DFT results

compound, method, result
"Na(110) [Im-3m] on top of Ge(100) [Fd-3m], coincidence cell 3", r²SCAN+rVV10, shortest distance across 2.99 Å; interface dipole -1.68 eV
"Pt(100) [Fm-3m] on top of PbClF(001) [P4/nmm], coincidence cell 2", r²SCAN+rVV10, shortest distance across 2.39 Å; interface dipole 0.383 eV
P4/mmm FePd(100) on R-3c LaAlO3(10-14), r²SCAN+rVV10, shortest distance across 2.00 Å; interface dipole 0.181 eV
ThCl4(001) [I4_1/amd] on top of SiC(100) [F-43m], r²SCAN+rVV10, shortest distance across 2.05 Å
P63/mmc V2AlC(0001) on Fm-3m LiF(100), r²SCAN+rVV10, shortest distance across 2.82 Å; interface dipole 1.57 eV
Pm-3m TmTl(100) on Pm-3m BaZrO3(100), r²SCAN+rVV10, shortest distance across 2.26 Å; interface dipole 1.40 eV
"MoO2(100) [P4_2/mnm] on top of GeO2(10-10) [P3_121], coincidence cell 2", r²SCAN+rVV10, shortest distance across 1.79 Å; interface dipole 0.323 eV
Al(110) [Fm-3m] on top of Li2S(111) [Fm-3m], r²SCAN+rVV10, shortest distance across 2.60 Å; interface dipole 1.34 eV